Simulation summary

Q: What does HSE06+D3 give for BaMg$_{2}$SbAs [Pnma]?
A: The computed band gap E$_{g}$ is 1.26 eV.

Q: What does r²SCAN give for SmAgUO$_{5}$ [C2/m] (remark: 4f levels left out)?
A: The computed band gap E$_{g}$ is 0.00 eV.

Task: estimate the r2SCAN+rVV10 result for RhOSe [P21/c].
Answer: computed band gap E$_{g}$ 0.00 eV

Task: estimate the r²SCAN result for ThC [P-62m].
Answer: computed band gap E$_{g}$ 0.00 eV
Experiment gives ThC (Fm-3m) a band gap of 0 eV (a metal, no gap).

Task: estimate the HSE result for RbTlGe$_{2}$Te$_{3}$ [P2$_{1}$3].
Answer: computed band gap E$_{g}$ 1.72 eV

Task: estimate the r2SCAN+rVV10 result for HBO$_{2}$ [P3$_{2}$].
Answer: computed band gap E$_{g}$ 8.16 eV

Task: estimate the HSE result for Cu$_{3}$Ga$_{5}$P$_{2}$Se$_{6}$ [I-43m].
Answer: computed band gap E$_{g}$ 1.48 eV

Task: estimate the r²SCAN result for GeSi$_{2}$O$_{6}$ [C2/c].
Answer: computed band gap E$_{g}$ 5.62 eV

Task: estimate the r2SCAN+rVV10 result for Zn$_{2}$TeSe [P-4m2].
Answer: computed band gap E$_{g}$ 1.47 eV
Experimentally, ZnSe0.5Te0.5 (alloy, F-43m) has a band gap of 2.3 eV.

Task: estimate the r2SCAN+rVV10 result for MgZnNiPtS4 [Pmm2].
Answer: computed band gap E$_{g}$ 0.16 eV

Q: What does r²SCAN give for BeScON [P3m1]?
A: The computed band gap E$_{g}$ is 2.93 eV.

Task: estimate the r²SCAN result for InTa2N2 [P-3].
Answer: computed band gap E$_{g}$ 0.00 eV

Task: estimate the r2SCANh result for Ga3Al5O12 [P-1].
Answer: computed band gap E$_{g}$ 6.23 eV

Q: What does HSE give for CrWN$_{2}$ [R-3m]?
A: The computed band gap E$_{g}$ is 0.00 eV.

Q: What does r²SCAN give for NaAl(CO3)2 [R-3]?
A: The computed band gap E$_{g}$ is 5.53 eV.

Q: What does r²SCAN give for BaCr$_{5}$Fe$_{3}$ [C2/m]?
A: The computed band gap E$_{g}$ is 0.00 eV.

Task: estimate the DD-RSH-CAM with spin-orbit coupling result for CaGa$_{2}$P$_{2}$ [P6$_{3}$/mmc].
Answer: computed band gap E$_{g}$ 0.76 eV

Task: estimate the r²SCAN result for Ti4Mn4N [R-3m].
Answer: computed band gap E$_{g}$ 0.00 eV

Task: estimate the GW (G0W0 from r2SCAN) result for BaS$_{3}$O$_{9}$ [C2].
Answer: computed band gap E$_{g}$ 7.08 eV

Task: estimate the GW (G0W0 from HSE06) result for HgZnF$_{4}$ [Cmc2$_{1}$].
Answer: computed band gap E$_{g}$ 5.56 eV

Q: What does r²SCAN give for Ti$_{3}$NbSe$_{2}$ [P4mm]?
A: The computed band gap E$_{g}$ is 0.00 eV.

Q: What does r²SCAN give for Ba$_{3}$B$_{2}$Te$_{6}$ [R-3c]?
A: The computed band gap E$_{g}$ is 1.96 eV.

Q: What does r2SCAN+U give for Cr$_{5}$O$_{12}$ [R-3c]?
A: The computed band gap E$_{g}$ is 1.84 eV.

Q: What does HSE give for TlMg$_{2}$OsO$_{6}$ [P1]?
A: The computed band gap E$_{g}$ is 2.01 eV.

Q: What does r2SCAN+rVV10 give for AlMoPO$_{7}$ [P2$_{1}$/c]?
A: The computed band gap E$_{g}$ is 2.35 eV.

Task: estimate the r2SCAN+rVV10 result for Ti$_{2}$CN$_{4}$ [P3].
Answer: computed band gap E$_{g}$ 0.00 eV

Q: What does HSE give for Sc$_{4}$In$_{2}$O$_{9}$ [P-3c1]?
A: The computed band gap E$_{g}$ is 5.43 eV.

Q: What does HSE give for Ba$_{2}$Zn$_{4}$Mn$_{2}$As$_{2}$Te$_{5}$ [P-3m1]?
A: The computed band gap E$_{g}$ is 0.00 eV.

Q: What does r²SCAN give for Ti$_{2}$Nb$_{3}$C [P-1]?
A: The computed band gap E$_{g}$ is 0.00 eV.

Q: What does r2SCAN+U give for NaNiMn$_{12}$Fe$_{3}$W$_{6}$O$_{36}$ [P1]?
A: The computed band gap E$_{g}$ is 1.91 eV.

Q: What does r²SCAN give for WC-type MoN?
A: The computed band gap E$_{g}$ is 0.00 eV.
In the lab, MoN (phase not stated) shows a band gap of 0 eV (a metal, no gap).

Task: estimate the HSE result for Mg3GaN3 [P2/m].
Answer: computed band gap E$_{g}$ 2.69 eV